Simulation summary

Within PET-OMat-S (machine-learned potential), the (010) Hg$_{2}$ZnTe$_{3}$ surface in Imm2, #44 (film thickness 6.9 Å) is found to have a surface energy of 0.13 J/m².